Simulation summary

With DFT-r2SCAN, we obtain for cubic CmPt$_{2}$ (#227) (uniaxial strain ε = -0.5% along [111]) a magnetic moment per atom of 2.35 μB/atom.

Calculations on tetragonal WRhNiAg (#99) with DFT-r2SCAN (remark: doubtful: it includes the strain energy of another functional's geometry) yield a formation energy per atom of 0.33 eV per atom.

Calculations on tetragonal Ir$_{4}$Ru$_{5}$Ni (#123) with DFT-PBEsol yield a volume of 13.4 Å³ per atom.

With HSE06+D3(BJ), we obtain for triclinic C$_{10}$H$_{2}$F$_{4}$O$_{2}$S (#2) (under 1 GPa pressure) a calculated minimum direct energy gap of 4.383 eV.

With DFT (LDA), we obtain for triclinic C$_{23}$H$_{12}$F$_{3}$NO$_{6}$S$_{4}$ (#2) (under 2 GPa pressure) (remark: doubtful: the cell isn't fully relaxed) a calculated minimum direct energy gap of 0.557 eV.

Calculations on rhombohedral Ba$_{2}$MgB$_{2}$O$_{6}$ (#166) with SOGGA yield a formation energy per atom of -2.82 eV per atom.

Calculations on Pb3Zn2Sn3S8 (Cm) with PET-OMAD-S (machine-learned potential) (remark: without LO-TO splitting) yield an ω$_{max}$(Γ) of 257 cm⁻¹.

Calculations on hexagonal Sr$_{2}$NiAu (#194) with DFT-PBEsol yield a volume of 31.3 Å³ per atom.

Calculations on monoclinic Sn$_{4}$GeSi$_{3}$ (#8) ((001) biaxial strain, ε = -0.8%) with DFT-PBEsol yield a DOS near E$_{F}$ (about ±0.2 eV) of 0.059 states/eV per atom, an energy relative to the unstrained structure of 1.289 meV per atom and a direction-averaged in-plane stress σ$_{ip}$ (positive for tension) of -0.868 GPa.

With r2SCAN+SOC, we obtain for Mo3VS8 (Pmm2) a DOS near E$_{F}$ (about ±0.4 eV) of 0.276 states/eV per atom.

With DFT-HSE06, we obtain for monoclinic BaAg$_{2}$GeS$_{3}$Se (#4) ((100) biaxial strain, ε = -2%) a calculated VBM–CBM gap of 1.61 eV.

With TASK, we obtain for monoclinic C$_{4}$H$_{9}$AsO$_{4}$S (#7) a calculated VBM–CBM gap of 5.03 eV.

Calculations on tetragonal Ba$_{3}$GeSe$_{4}$ (#123) with DFT-HSE06 yield a calculated minimum direct energy gap of 1.765 eV and a median photon energy hν for optical transitions of 4.401 eV.

Calculations on 1T-ZrTe$_{2}$ (#164) (uniaxial strain ε = -2% along [11$\bar{2}$0]) with DFT-r2SCAN yield a calculated VBM–CBM gap of 0.00 eV.

Calculations on Hg3ZnS4 (P-43m) (P-42m order) with HSEsol (remark: doubtful: it includes the strain energy of another functional's geometry) yield a ΔE relative to the P$\bar{4}$3m configuration of 0.043 meV per atom.

Calculations on Ba4Hg2AsP3 (P1) (P1 order with 44% unlike pairs) with DFT-HSE06 yield an E − E(Cm order, 44% unlike pairs) of 3.584 meV per atom.